Q: What does r2SCAN+rVV10 give for the (221) surface of Pd3HgH [Pm-3m]?
A: The surface formation energy is 1.55 J m-2.

Q: What does r2SCAN give for cubic ordered Mg0.75Zn0.25O (110) [Pm-3m]?
A: The surface formation energy is 1.61 J m-2.

Q: What does r2SCAN+rVV10 give for hexagonal actinium mononitride (11-20) [P63mc]?
A: The surface formation energy is 0.88 J m-2.

Task: estimate the r2SCAN result for hexagonal titanium monosulphide (10-11) [P-6m2].
Answer: surface formation energy 1.57 J m-2

Q: What does r2SCAN give for rhombohedral tetraaluminium tricarbide (0001) [R-3m]?
A: The surface formation energy is 1.22 J m-2.

Task: estimate the PBE result for the (110) surface plane of purple plague (gold dialuminide) [Fm-3m].
Answer: surface formation energy 1.14 J m-2

Task: estimate the r2SCAN+rVV10 result for cubic NaPt3O4 (111) [Pm-3n].
Answer: surface formation energy 2.05 J m-2

Task: estimate the r2SCAN result for the (001) surface of Pb5Sn4Te10 [P4/m].
Answer: surface formation energy 0.17 J m-2

Task: estimate the PBE result for the (011) surface of chalcostibite CuSbS2 [Pnma].
Answer: surface formation energy 0.23 J m-2

Q: What does PBE give for tetragonal Rh2B (211) [I4/mcm]?
A: The surface formation energy is 1.44 J m-2.

Task: estimate the PBE result for cubic LiPt (210) [Pm-3m].
Answer: surface formation energy 1.19 J m-2

Task: estimate the r2SCAN+rVV10 result for cubic Sr3La5In8 (110) [Pm-3m].
Answer: surface formation energy 0.84 J m-2

Task: estimate the r2SCAN+rVV10 result for orthorhombic Cs2YbI2Br2 (021) [Cmmm] (remark: may be polar).
Answer: surface formation energy 0.48 J m-2

Q: What does r2SCAN give for the (111) surface of MgNi2Ga [Fm-3m] (no spin)?
A: The surface formation energy is 1.58 J m-2.

Q: What does PBE give for trigonal Ba7Cu4S4 (0001) [P-3m1]?
A: The surface formation energy is 0.20 J m-2.

Task: estimate the r2SCAN+rVV10 result for hexagonal Ba3MgSe2S3 (11-20) [P63/mcm].
Answer: surface formation energy 0.51 J m-2